Computed values

When the reaction Na-O + HF → Na-F + H-O of one molecule with one Na-O bond in glassy Na2Si2O5 (at one 2.24 Å bond picked as typical, with the attacked Na bonded to 5 O, and the leaving O to 1 Si and 4 Na at angles of 96°, 99°, 101° and 170° to the bond, in the product) is calculated with r2SCAN+rVV10 (remark: a learned potential made the glass; other bonds change too; the molecule falls apart with no barrier; the attacked bond doesn't fully break), the Bader charge of the attacked Na is 0.89 e, the Bader charge of the leaving O is -1.54 e, the Bader charge of the molecule's F is -0.84 e and the Bader charge of the transferred H is 0.66 e. We ran r2SCAN+rVV10 on the band of the antisymmetric C-H stretch of CH3 bonded to C (mixed with the antisymmetric C-H stretch of CH2 bonded to C and Zn; the 2nd highest in wavenumber of 3 such; one mode per cell) at the reacting site after the step ZnEt2 → ZnEt* + Et* on adsorbate-free Mo(110) (1.1 nm² cell) (remark: the product may have lower forms) and found that its mean length of the stretching bonds is 1.095 Å, its Cartesian force constant between the bond's two atoms (along the bond) is 29.2 eV/Å² and its share of the named motion in the band is 71 %. When a Ga atom (bonded to 4 O; 2.96 Å from the defect) at an O vacancy (charge +2; the missing O was bonded to 1 Ga and 2 Zn; nearest metals Zn at 2.3 Å, Zn at 2.4 Å, Zn at 2.9 Å, Ga at 3.0 Å and Ga at 3.1 Å) in a-InGaZnO (In:Ga:Zn = 1:3:6) is calculated with r2SCAN (remark: not checked against measurements; a learned potential made the glass; includes a lasting rearrangement of the glass; without the cell's charged background, about 0.2 eV higher per unit of positive charge; with the core hole its sign may differ), the initial-state Ga 1s binding-energy shift (relative to its element's mean in the defect-free film) is 0.18 eV and the initial-state Ga 1s binding-energy shift (relative to the same atom without the defect) is 0.48 eV. When Mn occupying Ti sites at the (101) twin plane in C54 TiSi2 (1.24 solute atoms per nm², with a the shortest axis and c the longest) is calculated with PBEsol (remark: not checked against measurements), the segregation energy from the same sort of site in bulk TiSi2 (negative if bound) (most stable site) is -0.13 eV.